Calculated properties

Within PBE0-D3(BJ)//ωB97X-D3(BJ), the gas-phase protolysis WH2Cp2 + HCOOH → WH(HCOO)Cp2 + H2 (remark: the same calculation in ωB97M-V missed its lab check on activation energies) is found to have an activation enthalpy at 298 K (from separated reactants, singlet path) of 148.3 kJ/mol.
acid hydrolysis of the Si–O bond in the SiO2 cluster model Si(OH)2F-OSiH3 by aqueous H3O⁺ (2 further explicit waters, etchant at 1 mol/L, associative path) was studied in DLPNO-CCSD(T)/CBS//B3LYP-D4 plus ωB97M-V/SMD solvation (remark: this method missed its lab check; the change with temperature is unreliable; probably too high, as the hydronium must stay beside the bond), where its log10 of the Eyring rate per bond in s⁻¹ (80 °C, 1 mol/L of etchant) equals -0.9 and its log10 of the Eyring rate per bond in s⁻¹ (160 °C, 1 mol/L of etchant) equals 0.0.